## AlN in F-43m, (110) surface, 7.8 Å film
RPBE results
E_vac − E_VBM: 5.42 eV
lab value: AlN (P63mc): ionisation energy = 9.5 eV (air-exposed epitaxial film, unchanged after sputter and anneal, synchrotron ARUPS)

## Zr2Co2PSb in #160
GGA-PBE results
mean atomic volume: 17.2 A^3/atom

## Ga4Al2N3P3 in #156, V_P^{0} center (site 2 of 3), supercell size: 36 atoms
RPBE results
remark: doubtful
net spin magnetisation per cell: 0.150 μB
largest atomic spin magnetic moment: 0.035 μB

## YScCo4B4 in #123, Hf_Y center, 1 of 4 replaced
GGA-PBE results
density of states N(E) averaged over approximately EF ± 0.4 eV: 0.469 states/eV per atom

## O3-NaScO2 in #166, V_Sc^{0} center, 28-atom supercell, referenced to the pure elements
SevenNet-0 (machine-learned potential) results
E_f: 12.91 eV

## Ag, (001) film, about 8 Å thick, with Co for the outermost Ag
WC results
magnetic moment per atom: 0.95 μB per atom

## α-lead monoxide
rev-vdW-DF2 results
ΔEf: -1.24 eV/atom
lab value: formation enthalpy = -51.5 kcal/mol (litharge, 298 K)

## Ti2C in Fd-3m, neutral O interstitial, 24-atom cell, C-rich
GGA-PBE results
E_f: -5.72 eV